ZnTe [P6422], at 6 GPa by HSE06 hybrid DFT → unit-cell parameter a 4.169 Å, lattice constant c 9.484 Å, density 6.734 g/cm3, mean nearest-neighbor separation 2.616 Å, min. Zn–1NN distance 2.616 Å, first-shell Zn bond distance (max.) 2.616 Å; vs experiment: ZnTe (F-43m) at ambient pressure: density 5.64 g/cm³ (300 K)